crystal & case & method & remark & result \\
\hline
the reaction SiH2I2* → SiHI2* + H* on Si-terminated NiSi2(111) precovered with 1.7 PF3 per nm² & 1.15 nm² cell & RPBE//rev-vdW-DF2 & it binds differently on the clean surface & energy of the transition state less that on the clean surface, both relative to the gas -0.05 eV \\
adsorbed H₂ on fluorinated bixbyite-phase Y₂O₃(111) with a bridging F density of 3.1 nm⁻² & molecular adsorption, coverage 0.52 nm⁻² & rev-vdW-DF2//r²SCAN+rVV10 & not checked against measurements & adsorption energy (negative if bound) -0.14 eV \\
hydroxylated monoclinic HfO2(-111), with 2.3 terminal OH and 2.3 bridging OH per nm² & C atom (in C10H24N3W; bonded to 3 H and C; 4.8 Å above the adsorbate-free surface's top heavy atom; one of 3 alike) of the adsorbed product of the step O-H* + W(NtBu)2(NMe2)2 → O-W(NtBu)2(NMe2)* + HNMe2, coverage 0.76 per nm² & r²SCAN ΔSCF on r²SCAN+rVV10 geometries & not checked against measurements; the product may have lower forms & core-level C 1s binding-energy shift (relative to C bonded to 3 H and C in gaseous W(NtBu)2(NMe2)2) 0.15 eV; initial-state part of the C 1s shift (relative to C bonded to 3 H and C in gaseous W(NtBu)2(NMe2)2) 0.86 eV; final-state (screening) part of the C 1s shift (relative to C bonded to 3 H and C in gaseous W(NtBu)2(NMe2)2) -0.71 eV \\
Ga₂O₃ in the amorphous state & O atom (bonded to 3 Ga; 3.11 Å from the defect) at an O vacancy (charge 0; the missing O was bonded to 2 Ga; nearest metals Ga at 1.4 Å, Ga at 1.6 Å, Ga at 2.7 Å, Ga at 3.6 Å and Ga at 3.6 Å) & LAK on r²SCAN geometries & such values missed their lab check; a learned potential made the glass & quadrupole coupling C_Q of ¹⁷O 5.41 MHz \\